Computed values

ML MoSe2 atop polar ML CuBiP2Se6, 2×2 on 1×1 cells, the polar layer strained to fit / r2SCAN+rVV10 (remark: not checked against measurements) / biaxial strain of the CuBiP2Se6 layer: 0.71 % / magnitude of the electrostatic potential step across a lone CuBiP2Se6 layer on this lattice: 0.281 V / biaxial strain of the MoSe2 layer: 0.00 %
monolayer BN on a polar monolayer of CuBiP2Se6, √7×√7 on 1×1 cells, rotated by 19°, the polar layer strained to fit / r2SCAN+rVV10 (remark: not checked against measurements) / biaxial strain of the CuBiP2Se6 layer: 0.77 % / magnitude of the electrostatic potential step across a lone CuBiP2Se6 layer on this lattice: 0.280 V / biaxial strain of the BN layer: 0.00 %